cobalt osmium zinc boride (Co₂₀Os₂ZnB₆) (space group No. 225)
functional: revTPSS
remark: the magnetic order is undecided
net magnetization: 0.62 μB per atom